Calculated properties

When a Cl atom (bonded to Ta; one of 5 alike) of intact adsorbed TaCl5 on Si(100)-(2×1), with one NH2 and one H on each dimer, and every NH2 on the same side of the row (coverage 0.85 per nm²) is calculated with r2SCAN on r2SCAN+rVV10 geometries (remark: less sure, as electrons probably drifted into a level that the hole pulls down), the final-state partial charge on Cl from Bader analysis, including the charge of the core hole is 0.08 e and the core-hole-induced increase in the adsorbate's Bader electron count (overestimates CT) is 0.15.
We ran r2SCAN+rVV10 on a surface O atom (bonded to 3 Zr, and to Hf of the adsorbate; 1.0 Å below the adsorbate-free surface's top heavy atom) beside the adsorbed product of the step O-Hf(NEtMe)3* + H2O → O-Hf(NEtMe)2(OH)* + HNEtMe (earlier: Hf(NEtMe)4 binds at O-H and loses NEtMe as HNEtMe) on OH-terminated m-ZrO₂(1̄11) (4.5 bridging OH nm⁻²) (0.75 nm⁻² coverage) (remark: the product may have lower forms) and found that its minimum O–Zr bond length is 2.19 Å, its maximum bond distance r_max(O–Zr) is 2.34 Å and its bond length between surface O and adsorbate Hf is 2.18 Å.
When atomic chlorine adlayer on the θ-CuAl₂(101) surface with Al/Cu termination (supercell area of 1.41 nm²) is calculated with rev-vdW-DF2 (remark: not checked against measurements), the mean reaction energy per adsorbate for forming the adlayer from Cl₂(g), at 0.7 nm⁻² is -2.41 eV, the mean reaction energy per adsorbate for forming the adlayer from Cl₂(g), at 2.8 nm⁻² is -2.38 eV, the mean reaction energy per adsorbate for forming the adlayer from Cl₂(g), at 4.3 nm⁻² is -2.36 eV and the mean reaction energy per adsorbate for forming the adlayer from Cl₂(g), at 5.7 nm⁻² is -2.30 eV.
We ran r2SCAN+rVV10 on a parallel-plate capacitor of wurtzite-type Al₀.₆₇Sc₀.₃₃N(0001) with both W(110) plates grounded (8 cation planes thick, ordered alloy with zigzag chains of the rarer cation, bcc W strained to fit the film, abrupt single-domain model, polarized from bottom to top, with one N moved from the film's outermost layer into the electrode at the top interface, one per 83 Å², neutral cell) (remark: not checked against measurements) and found that its distance from the vacancy to the nearest Sc atom after relaxation is 2.25 Å, its distance from the vacancy to the nearest Al atom after relaxation is 2.06 Å and its optimized distance between the moved N and the nearest W atom is 2.00 Å.
We ran ωB97X-D3(BJ) on the pre-reaction complex for the gas-phase abstraction reaction Ta(CH₃O)₅ + NH₂ → Ta(CH₃O)₄(HCHO) + NH₃ (S = 1/2) and found that its total spin population on the atoms of the first reactant is 0.24.
We ran ωB97M-V//r2SCAN+rVV10 on the etch reaction SnF4(s) + CO(g) → SnF4(CO)(g) of SnF₄(s) [I4/mmm] (remark: only r2SCAN+rVV10 has a lab check's verdict) and found that its total reaction energy per atom removed is 1.69 eV.
When Si on Hf's site next to Ti on Hf's site in HfO2 [Pca21] (charge 0, C1 symmetry) is calculated with HSE06 at r2SCAN's lattice, the average distance between the defect Si atom and 3 neighboring O atoms is 1.736 Å.
When a shorted capacitor of wurtzite Al0.67Sc0.33N (0001) between Pt(111) electrodes (8 cation planes thick, ordered alloy with zigzag chains of the rarer cation, fcc Pt strained to fit the film, abrupt single-domain model, polarized from bottom to top, with one added H atom in the layer of cation plane 4 from the bottom, one per 55 Å², neutral cell, planes counted from the interface that the polarization points away from) is calculated with r2SCAN+rVV10 (remark: not checked against measurements), the out-of-plane polar cation–anion displacement δ_z in cation plane 7 is 0.55 Å and the out-of-plane polar cation–anion displacement δ_z in cation plane 8 is 0.60 Å.